Calculated properties

[r2SCAN+rVV10] α-cristobalite SiO2(101) with 4.9 single silanols per nm², reaction O-Sn(NMe2)3* + H2 → O-SnH(NMe2)2* + HNMe2 (co-reactant's ligand exchange; following O-H* + Sn(NMe2)4 → O-Sn(NMe2)3* + HNMe2; the grafted Sn is bonded to one O of the surface), 1.63 nm² cell (remark: this method missed its lab check on barriers): ΔE‡ relative to the adsorbed reactants = 0.74 eV, transition-state energy relative to the separated reactants = 0.63 eV, reverse activation energy relative to the adsorbed products = 1.30 eV, overall barrier height including desorption, max(E_j − E_i) over all states i and later states j = 0.74 eV